Computed values

1. Nb2MgSr3O9 (space group No. 164): revPBE average electron effective mass 0.72 m_e
2. TiHfPb2O6 (space group No. 225): PBEsol elastic stiffness constant C44 44.18 GPa
3. AlGa5P6 (space group No. 156), -1% uniaxial deformation along [1-100]: PBE average electron effective mass 0.33 m_e
4. FeSi-type RuSi (space group No. 198): PBE (remark: without LO-TO splitting) highest Γ-point phonon frequency 434 cm⁻¹